{"formula": "low-cristobalite SiO₂(101) carrying 4.9 single (Q³) SiOH groups per 100 Å²", "case": "reaction O-H* + Si(OMe)4 + NH3 → O-Si(OMe)3* + MeOH + NH3 (first ligand exchange), 1.63 nm² surface cell", "xc": "r2SCAN+rVV10", "E_HOMO (slab, vs. vacuum, before reaction) [eV]": -8.31, "pre-reaction slab LUMO (vs. vacuum) [eV]": -1.60, "ε_HOMO of the product slab relative to the vacuum level after removal of any volatile product [eV]": -7.26, "E_LUMO of the reacted slab vs. vacuum (any gas-phase product removed) [eV]": -0.81}